## S diffusion along the coincidence interface of Rh(111) with N-terminated wurtzite AlN(000-1), domain-matched at 4:3 surface unit cells, 30° twist, AlN carrying strains of -0.1% and -0.1%
PBEsol results
remark: the same calculation in r2SCAN missed its lab check; an idealized interface
ΔE_sub of S relative to the most stable S state there: 0.00 eV

## S diffusion along the Ir(111)/N-terminated TiN(111) coincidence interface, domain-matched at 16:13 surface unit cells, 13.9° twist, TiN carrying strains of 0.8% and 0.8%
PBEsol results
remark: the same calculation in r2SCAN missed its lab check; an idealized interface
ΔE_sub of S relative to the most stable S state there: 0.34 eV
energy of the S_Ir–v_Ir pair above the most favourable S configuration there: 1.13 eV
S interstitial(cy) energy relative to the S ground-state configuration there: 0.00 eV

## S diffusion along the coincidence interface of Rh(111) with N-terminated WC-type TaN(0001), matched at 16:13 surface cells, rotated by 13.9°, TaN strained by 1.5% and 1.5%
RPBE results
remark: the same calculation in r2SCAN missed its lab check; an idealized interface
ΔE_sub of S relative to the most stable S state there: 0.08 eV
energy of the S_Rh–v_Rh pair above the most favourable S configuration there: 0.00 eV